DFT results

Compound	Symmetry	Case	Theory	Result
Ag-Al compound AgAl3	Pmmm	at the lattice parameters of NiAl3	HSEsol	computed VBM–CBM gap 0.00 eV
NaIrS2	P-3m1	-	PET-MAD-S 1.6 (machine-learned potential)	volume 17.9 Å^3/atom
ordered Ga0.75Al0.25As0.25Sb0.75	Pmm2	ε_biax = -1.2% in the (100) plane	HSE06	volume 26.9 Å^3/atom
sodium lanthanum osmium hydride (NaLaOsH6)	F-43m	-	r2SCAN	direction-averaged hole mass m_h (harmonic mean) 2.643 mₑ